Computed values

## trigonal Mo1 Se2 Te2 W1 in P3m1, #156
r2SCAN+SOC results
valence spin splitting: 460 meV